substrate-free Hf0.5Zr0.5O2 film with a thickness of 7 cation layers, cut parallel to the (010) plane of the polar Pca21 crystal, polar axis c, Hf and Zr in alternate planes, bare; r2SCAN+rVV10 (remark: not checked against measurements); average Bader charge per cation in cation layer 1 from the higher-E_vac surface 2.59 e; average Bader charge per cation in cation layer 2 from the higher-E_vac surface 2.66 e; average Bader charge per cation in cation layer 3 from the higher-E_vac surface 2.66 e; average Bader charge per cation in cation layer 4 from the higher-E_vac surface 2.67 e; average Bader charge per cation in cation layer 5 from the higher-E_vac surface 2.67 e; average Bader charge per cation in cation layer 6 from the higher-E_vac surface 2.66 e
substrate-free HfO2 film with a thickness of 8 cation layers, cut parallel to the (011) plane of the polar Pca21 crystal, polar axis c, with 1 × (O²⁻ added on the positive face and O²⁻ taken off on the negative face) per 37 Å² cell; r2SCAN+rVV10 (remark: not checked against measurements; it may have no barrier to the lower form; only metastable); ⟨q_Bader⟩ of cations in cation layer 1 (numbered from the surface that P points to) 2.55 e; ⟨q_Bader⟩ of cations in cation layer 2 (numbered from the surface that P points to) 2.62 e; ⟨q_Bader⟩ of cations in cation layer 3 (numbered from the surface that P points to) 2.66 e; ⟨q_Bader⟩ of cations in cation layer 4 (numbered from the surface that P points to) 2.66 e; ⟨q_Bader⟩ of cations in cation layer 5 (numbered from the surface that P points to) 2.66 e; ⟨q_Bader⟩ of cations in cation layer 6 (numbered from the surface that P points to) 2.64 e
substrate-free ZrO2 film with a thickness of 6 cation layers, cut parallel to the (100) plane of the polar Pca21 crystal, polar axis c, in-plane lattice relaxed, with areas as cut, bare; r2SCAN+rVV10 (remark: not checked against measurements; the film left that phase as it relaxed, and what it became depends on the search); average Bader charge per cation in cation layer 1 from each surface, both sides averaged 2.62 e; average Bader charge per cation in cation layer 2 from each surface, both sides averaged 2.66 e; average Bader charge per cation in cation layer 3 from each surface, both sides averaged 2.67 e